Calculated properties

GGA-PBEsol gives AuNiPd2 [R-3m] a lowest optical phonon at the zone centre (negative if imaginary) of 59.08 cm⁻¹. PET-OMAD-S (machine-learned potential) predicts that Rh2ZrHf3 [P4/mmm] has a lowest optical phonon at the zone centre (negative if imaginary) of 61.74 cm⁻¹. GGA-PBEsol gives AlIn4N3P2 [R3m] a lowest optical phonon at the zone centre (negative if imaginary) of 34.20 cm⁻¹. GGA-PBEsol predicts that RhKTe2 [P-3m1] has a lowest optical phonon at the zone centre (negative if imaginary) of 89.17 cm⁻¹. rVV10 predicts that MnGeCl4 [C2/m] has a lowest optical phonon at the zone centre (negative if imaginary) of 63.57 cm⁻¹. PET-MAD-S 1.6 (machine-learned potential) predicts that WTi2Si2 [P4/mbm] has a lowest optical phonon at the zone centre (negative if imaginary) of 98.55 cm⁻¹. GGA-PBEsol predicts that Ti3KO6 [P21/m] has a lowest optical phonon at the zone centre (negative if imaginary) of 80.52 cm⁻¹. GGA-PBEsol predicts that Nb4VC5 [C2/m] has a lowest optical phonon at the zone centre (negative if imaginary) of 106.3 cm⁻¹. PET-OMat-S (machine-learned potential) predicts that Zn4CdSe2Te3 [R3m] has a lowest optical phonon at the zone centre (negative if imaginary) of 19.30 cm⁻¹. MACE-MPA-0 (machine-learned potential) gives Mg2Cd2S3Te [R3m] a lowest optical phonon at the zone centre (negative if imaginary) of 31.84 cm⁻¹. PET-OMat-S (machine-learned potential) gives Mo3Nb2Si10 [Fmmm] a lowest optical phonon at the zone centre (negative if imaginary) of 106.8 cm⁻¹. GGA-PBEsol predicts that La6SbTe3S2 [C2/m] has a lowest optical phonon at the zone centre (negative if imaginary) of 60.22 cm⁻¹. MACE-MPA-0 (machine-learned potential) gives CrTaGe [P-62m] a lowest optical phonon at the zone centre (negative if imaginary) of 80.38 cm⁻¹. PET-OMat-S (machine-learned potential) gives RuNb2 [P-3m1] a lowest optical phonon at the zone centre (negative if imaginary) of 157.6 cm⁻¹. PET-OMat-S (machine-learned potential) gives Zn2Ni6C [Fm-3m] a lowest optical phonon at the zone centre (negative if imaginary) of 104.1 cm⁻¹. GGA-PBEsol gives Cu3LaP2 [C2/m] a lowest optical phonon at the zone centre (negative if imaginary) of 64.49 cm⁻¹. GGA-PBEsol predicts that MgY2Au [P4/mmm] has a lowest optical phonon at the zone centre (negative if imaginary) of 75.65 cm⁻¹. PET-OMAD-S (machine-learned potential) predicts that InPdPtZr [F-43m] has a lowest optical phonon at the zone centre (negative if imaginary) of 68.48 cm⁻¹. PET-OMat-S (machine-learned potential) gives AlHf2N MAX phase a lowest optical phonon at the zone centre (negative if imaginary) of 52.92 cm⁻¹. SevenNet-0 (machine-learned potential) predicts that YTiF6 [Fm-3m] has a lowest optical phonon at the zone centre (negative if imaginary) of -25.16 cm⁻¹. GGA-PBEsol predicts that In4AlN5 [Cm] has a lowest optical phonon at the zone centre (negative if imaginary) of 92.29 cm⁻¹. LDA predicts that MoTiSe4 [Cm] has a lowest optical phonon at the zone centre (negative if imaginary) of 95.13 cm⁻¹. MACE-MPA-0 (machine-learned potential) gives CoRh3Ru3 [R3m] a lowest optical phonon at the zone centre (negative if imaginary) of 68.57 cm⁻¹. SevenNet-0 (machine-learned potential) gives RbMgAgTe2 [I-4m2] a lowest optical phonon at the zone centre (negative if imaginary) of 31.91 cm⁻¹.